Computed values

According to GW (G₀W₀@r²SCAN), ordered Ba0.5Sr1.5MgSb2 (#8) has a calculated minimum direct band gap of 1.961 eV.

According to DFT (PBEsol), ordered Na0.5Rb0.5BiTe2 (#5) has a directional harmonic mean hole mass ⟨1/m_h*⟩⁻¹ of 1.802 m₀.

According to MACE-MPA-0 (machine-learned potential), Ag3In2GaO6 (#12) has an isotropic shear modulus μ (Hill approximation) of 37.91 GPa, an isotropic Young's modulus in the Voigt–Reuss–Hill (VRH) scheme of 101.9 GPa, a largest normal-mode wavenumber at the simulation cell's Brillouin-zone center of 555.2 1/cm, a mixing enthalpy with respect to R-3m AgInO2 and R-3m AgGaO2 of 11.64 meV atom⁻¹, a Hill-averaged Poisson ratio of 0.344 and a polycrystalline longitudinal sound velocity of 4.813 km/s.

At the DFT-LDA level, W6IrAl (#200) shows a N(E) within ~0.2 eV of E_F of 0.844 states/eV per atom.